Simulation summary

crystal	system	functional	remark	result
aqueous exchange reaction with reactants H$_{3}$PO$_{4}$ + Si(OH)$_{3}$(OGe(OH)$_{3}$) and products Si(OH)$_{3}$(OP(O)(OH)$_{2}$) + Ge(OH)$_{4}$	undissociated solutes at 1 mol L⁻¹ in pure water, no explicit solvent molecules	ωB97M-V/SMD//B3LYP-D4	checked against only a few measurements	reaction Gibbs energy Δ$_{r}$G at 25 °C 2.8 kJ mol⁻¹; Δ$_{r}$E (electronic) 4.0 kJ mol⁻¹
H$_{2}$O$_{2}$ + Y(OH)$_{2}$(OSi(OH)$_{3}$)(H$_{2}$O) = Y(OH)$_{2}$(OOH)(H$_{2}$O) + Si(OH)$_{4}$ (aqueous, left to right)	undissociated solutes at 1 mol L⁻¹ in pure water, no explicit solvent molecules	DLPNO-CCSD(T)/CBS//B3LYP-D4 plus ωB97M-V/SMD solvation	checked against only a few measurements	reaction Gibbs energy Δ$_{r}$G at 25 °C 7.6 kJ mol⁻¹
aqueous reaction H2O + H10O7Si5 (SMILES O[Si]1(O)O[SiH2]O[SiH2]O[SiH2]O[SiH2]O1) → Si(OH)3(OSiH2OSiH2OSiH2OSiH2OH)	undissociated solutes at 1 mol L⁻¹ in pure water, no explicit solvent molecules	ωB97M-V/SMD//B3LYP-D4	checked against only a few measurements	reaction Gibbs energy Δ$_{r}$G at 25 °C 24.7 kJ mol⁻¹; Δ$_{r}$E (electronic) -6.2 kJ mol⁻¹
reaction HF + Zr(OH)$_{3}$(OZr(OH)$_{3}$) → ZrF(OH)$_{3}$ + Zr(OH)$_{4}$ in aqueous solution	undissociated solutes at 1 mol L⁻¹ in pure water, no explicit solvent molecules	DLPNO-CCSD(T)/CBS//B3LYP-D4 plus ωB97M-V/SMD solvation	checked against only a few measurements; the continuum hydrates HF too weakly	reaction Gibbs energy Δ$_{r}$G at 25 °C -39.8 kJ mol⁻¹
the aqueous reaction Si(OH)2(OSiH3)(CH2NH2) + H2O → Si(OH)3(CH2NH2) + SiH3(OH)	undissociated molecules at 1 mol/L in pure water, no explicit solvent	PBE0-D3(BJ)/SMD//B3LYP-D4	checked against only a few measurements	reaction Gibbs energy Δ$_{r}$G at 25 °C -11.6 kJ mol⁻¹
aqueous-phase reaction between HF and Si(OH)(CH$_{2}$SiH$_{3}$)$_{3}$ forming SiH$_{3}$(CH$_{3}$) and SiF(OH)(CH$_{2}$SiH$_{3}$)$_{2}$	undissociated solutes at 1 mol L⁻¹ in pure water, no explicit solvent molecules	ωB97M-V/C-PCM//B3LYP-D4	checked against only a few measurements	reaction Gibbs energy Δ$_{r}$G at 25 °C -142.0 kJ mol⁻¹
the aqueous reaction H2O + Si(OH)3(OS(O)2(OH)) → H2SO4 + Si(OH)4	undissociated molecules at 1 mol/L in pure water, no explicit solvent	r²SCAN-D4/SMD//B3LYP-D4	checked against only a few measurements	reaction Gibbs energy Δ$_{r}$G at 25 °C -15.1 kJ mol⁻¹
aqueous-phase reaction between H$_{2}$O and Si(OH)(GeH$_{3}$)(SiH$_{3}$)$_{2}$ forming Si(OH)$_{2}$(SiH$_{3}$)$_{2}$ and GeH$_{4}$	undissociated solutes at 1 mol L⁻¹ in pure water, no explicit solvent molecules	ωB97M-V/SMD//B3LYP-D4	checked against only a few measurements	reaction Gibbs energy Δ$_{r}$G at 25 °C -83.2 kJ mol⁻¹; Δ$_{r}$E (electronic) -66.4 kJ mol⁻¹
the aqueous reaction NH2OH + Sn(OH)3(OSn(OH)3) → Sn(OH)3(ONH2) + Sn(OH)4	undissociated molecules at 1 mol/L in pure water, no explicit solvent	PBE0-D3(BJ)/SMD//B3LYP-D4	checked against only a few measurements	reaction Gibbs energy Δ$_{r}$G at 25 °C 8.1 kJ mol⁻¹
aqueous-phase reaction between HF and GeH$_{2}$(OH)(SiH$_{3}$) forming GeH$_{2}$F(OH) and SiH$_{4}$	undissociated solutes at 1 mol L⁻¹ in pure water, no explicit solvent molecules	LC-ωPBE-D3(BJ)/SMD//B3LYP-D4	checked against only a few measurements; the continuum hydrates HF too weakly	reaction Gibbs energy Δ$_{r}$G at 25 °C -59.5 kJ mol⁻¹
aqueous-phase reaction between Si(NH$_{2}$)$_{3}$(OSiH$_{3}$) and H$_{2}$O forming Si(OH)(NH$_{2}$)$_{3}$ and SiH$_{3}$(OH)	undissociated solutes at 1 mol L⁻¹ in pure water, no explicit solvent molecules	ωB97M-V/SMD//B3LYP-D4	checked against only a few measurements	reaction Gibbs energy Δ$_{r}$G at 25 °C 6.8 kJ mol⁻¹; Δ$_{r}$E (electronic) 20.9 kJ mol⁻¹
aqueous-phase reaction between HF and Ge(GeH$_{3}$)$_{3}$(SiH$_{2}$OH) forming SiH$_{2}$F(OH) and GeH(GeH$_{3}$)$_{3}$	undissociated solutes at 1 mol L⁻¹ in pure water, no explicit solvent molecules	DLPNO-CCSD(T)/CBS//B3LYP-D4 plus ωB97M-V/SMD solvation	checked against only a few measurements; the continuum hydrates HF too weakly	reaction Gibbs energy Δ$_{r}$G at 25 °C -118.2 kJ mol⁻¹
aqueous-phase reaction between CH$_{3}$C(O)OOH and Ge(SiH$_{3}$)$_{2}$(OSiH$_{3}$)$_{2}$ forming CH$_{3}$COOH and Ge(SiH$_{3}$)(OSiH$_{3}$)$_{3}$	undissociated solutes at 1 mol L⁻¹ in pure water, no explicit solvent molecules	PBE0-D3(BJ)/SMD//B3LYP-D4	checked against only a few measurements	reaction Gibbs energy Δ$_{r}$G at 25 °C -435.2 kJ mol⁻¹
aqueous-phase reaction between Si(NH$_{2}$)$_{3}$(NHSiF$_{3}$) and H$_{2}$O forming SiF$_{3}$(NH$_{2}$) and Si(OH)(NH$_{2}$)$_{3}$	undissociated solutes at 1 mol L⁻¹ in pure water, no explicit solvent molecules	DLPNO-CCSD(T)/CBS//B3LYP-D4 plus ωB97M-V/SMD solvation	checked against only a few measurements	reaction Gibbs energy Δ$_{r}$G at 25 °C -38.8 kJ mol⁻¹
aqueous reaction CH6O6Si4 (SMILES C[Si]12O[SiH]3O[SiH](O[SiH](O3)O1)O2) + H2O → CH8O7Si4 (SMILES C[Si]1(O)O[SiH]2O[SiH](O)O[SiH](O2)O1)	undissociated solutes at 1 mol L⁻¹ in pure water, no explicit solvent molecules	ωB97M-V/SMD//B3LYP-D4	checked against only a few measurements	reaction Gibbs energy Δ$_{r}$G at 25 °C -39.7 kJ mol⁻¹; Δ$_{r}$E (electronic) -65.3 kJ mol⁻¹
the aqueous reaction HCl + Ge(OH)2(OGeH3)2 → GeH3(OH) + GeCl(OH)2(OGeH3)	undissociated molecules at 1 mol/L in pure water, no explicit solvent	ωB97M-V/C-PCM//B3LYP-D4	checked against only a few measurements	reaction Gibbs energy Δ$_{r}$G at 25 °C -25.7 kJ mol⁻¹